formula & space group & case & functional & remark & result \\
\hline
diamond cubic Si & - & Li–Zn complex (Li_i–Zn_Si), charge state 0, total spin 1/2, approximate point group C1 & PBEsol on HSE06 geometries & probably depends on the cell's size & net spin on all the Li atoms 0.01 electrons; net spin on all the Si atoms 0.93 electrons; net spin on all the Zn atoms 0.06 electrons \\
MgO & Fm-3m & Li substituting for Mg (Li_Mg), charge state +1, S = 1, approximately Cs symmetry & HSE06 & HSE06, which gave the structure, may spread the hole too far & net spin on all the Li atoms -0.01 electrons; net spin on all the Mg atoms -0.06 electrons; net spin on all the O atoms 2.07 electrons \\
wurtzite ZnO & P63mc & Mg–Li complex (Mg_Zn–Li_Zn), net charge 0, electron spin 1/2, roughly Cs local symmetry & r²SCAN on HSE06 geometries & - & net spin on all the Li atoms 0.00 electrons; net spin on all the Mg atoms 0.00 electrons; net spin on all the O atoms 0.86 electrons; net spin on all the Zn atoms 0.14 electrons \\